DFT results

Q: What does r2SCAN give for Hg solute at the Σ7(321)[-111] STGB of fcc Al (solute coverage of one atom per 1.19 nm²) (remark: not checked against measurements)?
A: The segregation energy to the free surface, referenced to a substitutional solute in bulk Al, without solute migration to another surface site after cleavage (negative favours segregation) is -1.09 eV.